Calculations on a (001)-oriented surface of Nb₅Si₂As [I4/mcm, tetragonal] with r²SCAN yield a surface energy γ of 2.13 J m-2.
With r²SCAN, we obtain for the (113) surface of MnFeB2 [Amm2] a surface energy γ of 2.73 J m-2.
Calculations on the (22-1) surface of LiSnTe2 [C2/c] with r²SCAN yield a surface energy γ of 0.28 J m-2.
Calculations on the (211) surface of Zr4CoPd [I422] with r²SCAN yield a surface energy γ of 1.70 J m-2.
Calculations on the (0001) surface of MgZn2As2 [P-3m1] with r2SCAN+rVV10 yield a surface energy γ of 0.71 J m-2.
Calculations on a (102)-oriented surface of Ag₁₆In₇SbB₈S₃₂ [I-4, tetragonal] with r²SCAN yield a surface energy γ of 0.34 J m-2.
Calculations on a (301)-oriented surface of K₂ZnSiTe₄ [I-42m, tetragonal] with r²SCAN yield a surface energy γ of 0.29 J m-2.
With r2SCAN+rVV10, we obtain for a (101)-oriented surface of La₁₆RePd₁₅Sb₃₂ [I-42m, tetragonal] a surface energy γ of 1.02 J m-2.